First-principles data

B substitutional for Si at the C11b WSi2 (211) twin boundary, solute at its minimum-energy site, area per solute 0.85 nm²; r2SCAN meta-GGA; closest B-Si separation at the solute atom: 2.22 angstrom; closest B-W separation at the solute atom: 2.31 angstrom; net atomic charge of the B solute (Bader): -0.75 e; atomic volume of the B solute (Voronoi): 12.0 Å^3